{"formula": "Cu5AlGe", "sg": "P4/mmm", "xc": "r2SCAN", "field gradient Vzz (Al) [×10²¹ V/m²]": -1.04, "field gradient's asymmetry (Al)": 0.00, "quadrupole coupling size (Al) [MHz]": 3.69, "highest NQR line (Al) [MHz]": 1.11, "field gradient Vzz (Ge) [×10²¹ V/m²]": 7.08, "field gradient's asymmetry (Ge)": 0.00}
{"formula": "Na3Pu2TiS6", "sg": "C2/m, #12", "xc": "r2SCAN", "formation energy [eV/atom]": -1.79}
{"formula": "Rb4BaPu3O12", "sg": "R-3, #148", "xc": "r2SCAN+U", "site moments (Pu) [μB]": 1.90}
{"formula": "In2GaBr3", "sg": "Immm, #71", "xc": "r2SCAN+rVV10", "electrons per atom (filled shells, Br 4p)": 5.3, "band centre from the valence band top (filled shells, Br 4p) [eV]": -3.32}
{"formula": "ScMg2Zn6", "sg": "P6/mmm, #191", "xc": "r2SCAN", "volume [Å³/atom]": 16.7}
{"formula": "Ni3Pt", "sg": "Cmcm, #63", "xc": "r2SCAN", "bulk modulus [GPa]": 213}
{"formula": "Pd4GaBi", "sg": "Pmna", "xc": "r2SCAN", "reflectance (450 nm) [%]": 54, "reflectance (550 nm) [%]": 58, "reflectance (633 nm) [%]": 59, "reflectance (650 nm) [%]": 60}
{"formula": "In5SnBi2", "sg": "Pbam, #55", "xc": "r2SCAN+rVV10", "mean Bader charge (In) [e]": 0.10, "mean Bader charge (Sn) [e]": -0.01, "mean Bader charge (Bi) [e]": -0.26}
{"formula": "BaRhAuSb2", "sg": "P4/nmm, #129", "xc": "r2SCAN+rVV10", "electrons per atom (filled shells, Ba 5p)": 6.0, "band centre from the Fermi level (filled shells, Ba 5p) [eV]": -13.37, "electrons per atom (filled shells, Rh 4d)": 8.5, "band centre from the Fermi level (filled shells, Rh 4d) [eV]": -2.52, "electrons per atom (filled shells, Au 5d)": 9.7, "band centre from the Fermi level (filled shells, Au 5d) [eV]": -4.59}
{"formula": "Sr2Zn5Ga3", "sg": "P-4m2", "xc": "r2SCAN", "colour CIELAB (L*)": 82, "colour CIELAB (a*)": 6, "colour CIELAB (b*)": 3, "colour CIELAB (C*)": 7}
{"formula": "BaCaZrSnO6", "sg": "F-43m, #216", "xc": "r2SCAN shifted to the HSE06 gap", "onset of direct absorption at 10 per μm [eV]": 6.35, "direct absorption at 589 nm [per μm]": 0.00, "efficiency of an ideal solar cell 0.5 μm thick by direct absorption [%]": 0.0}
{"formula": "LaGeI", "sg": "P-3m1", "xc": "r2SCAN+rVV10", "nearest neighbours (Ge–Ge) [Å]": 2.55, "nearest neighbours (La–Ge) [Å]": 3.18, "nearest neighbours (La–I) [Å]": 3.29}
{"formula": "Ti4P3", "sg": "I-43d, #220", "xc": "r2SCAN", "electrons per atom (filled shells, Ti 3d)": 3.1, "band centre from the Fermi level (filled shells, Ti 3d) [eV]": -2.52, "electrons per atom (filled shells, P 3p)": 3.8, "band centre from the Fermi level (filled shells, P 3p) [eV]": -4.48}
{"formula": "Ti2Ni2Rh", "sg": "P4/mbm, #127", "xc": "r2SCAN", "bulk modulus [GPa]": 196}
{"formula": "YZrF7", "sg": "P21, #4", "xc": "r2SCAN", "elastic constant (C46) [GPa]": 3.6}
{"formula": "CoNiP", "sg": "P4/nmm, #129", "xc": "r2SCAN", "plasma frequency [eV]": 2.86, "rms Fermi velocity [×10⁵ m/s]": 4.90, "resistivity times mean free path [×10⁻¹⁶ Ω m²]": 31.0, "lowest plasma frequency [eV]": 2.62, "highest plasma frequency [eV]": 2.98, "resistivity times mean free path along best axis [×10⁻¹⁶ Ω m²]": 28.4}
{"formula": "LaPtIn2", "sg": "Cmcm", "xc": "r2SCAN", "volume [Å³/atom]": 24.9}
{"formula": "Li2USe3", "sg": "C2/m", "xc": "HSE06", "theoretical least direct gap [eV]": 2.06}
{"formula": "CuF3", "sg": "R-3c", "xc": "r2SCAN", "shear modulus [GPa]": 47.1, "Young's modulus [GPa]": 107, "Poisson ratio": 0.14, "density [g/cm³]": 4.52, "hydrostatic bulk modulus [GPa]": 44.1, "universal anisotropy index": 2.5}
{"formula": "MgZn5Ga2", "sg": "Immm", "xc": "r2SCAN", "colour CIELAB (L*)": 88, "colour CIELAB (a*)": 0.00, "colour CIELAB (b*)": 0.00, "colour CIELAB (C*)": 0.00}
{"formula": "LaMnRuP2", "sg": "I-4m2", "xc": "r2SCAN", "magnetic moment [μB/atom]": 0.00}
{"formula": "Rb2KPbCl6", "sg": "P21/c, #14", "xc": "r2SCAN+rVV10", "formation energy [eV/atom]": -1.83}
{"formula": "Li4Zn(PO4)2", "sg": "P21/c, #14", "xc": "HSE06", "theoretical band gap [eV]": 6.83}
{"formula": "La2FeRuSi2", "sg": "P-4m2, #115", "xc": "r2SCAN", "electrons per atom (filled shells, Ru 4d)": 7.4, "band centre from the Fermi level (filled shells, Ru 4d) [eV]": -2.72, "electrons per atom (filled shells, Si 3p)": 2.8, "band centre from the Fermi level (filled shells, Si 3p) [eV]": -2.97}
{"formula": "Ir(SH)S", "sg": "R3m, #160", "xc": "r2SCAN+SOC", "valence spin splitting [meV]": 45, "conduction spin splitting [meV]": 27}
{"formula": "VMnNi2", "sg": "I4/mmm, #139", "xc": "r2SCAN", "nearest neighbours (Ni–Ni) [Å]": 2.54, "nearest neighbours (V–Mn) [Å]": 2.54}
{"formula": "CaCo2As2", "sg": "I4/mmm, #139", "xc": "r2SCAN", "interband ε2 (0.5 eV)": 26, "interband ε2 (0.75 eV)": 19, "interband ε2 (1 eV)": 18, "interband ε2 (1.25 eV)": 19, "interband ε2 (1.5 eV)": 16, "interband ε2 (2 eV)": 15}
{"formula": "LaUTiO6", "sg": "P-31c", "xc": "r2SCAN+U", "volume [Å³/atom]": 14.7}
{"formula": "ErPt2Si", "sg": "Pnma, #62", "xc": "r2SCAN", "electrons per atom (filled shells, Er 5d)": 2.1, "band centre from the Fermi level (filled shells, Er 5d) [eV]": -3.38, "electrons per atom (filled shells, Pt 5d)": 9.0, "band centre from the Fermi level (filled shells, Pt 5d) [eV]": -3.98, "electrons per atom (filled shells, Si 3p)": 2.9, "band centre from the Fermi level (filled shells, Si 3p) [eV]": -4.53}
{"formula": "Ce2PdS4", "sg": "Fdd2, #43", "xc": "r2SCAN", "energy above hull [meV/atom]": 72, "cohesive energy [eV/atom]": 5.21, "density [g/cm³]": 5.58}
{"formula": "Yb3AuIn3Ge2", "sg": "P-62m, #189", "xc": "r2SCAN", "states at the Fermi level [per eV per atom]": 0.39}
{"formula": "Y5Mn2C7", "sg": "Cmmm", "xc": "r2SCAN", "states at the Fermi level [per eV per atom]": 0.15}